bare (0001) face of ruthenium, FC6H4NH2 adsorbed, 1.01 nm² periodic slab model | r²SCAN+rVV10 | minimum interatomic distance between C of the adsorbed molecule and Ru of the substrate surface 2.09 Å | minimum interatomic distance between N of the adsorbed molecule and Ru of the substrate surface 2.22 Å | greatest lengthening of any carbon–carbon bond in the molecule upon adsorption 5 % | net Bader charge of the adsorbed molecule -0.41 e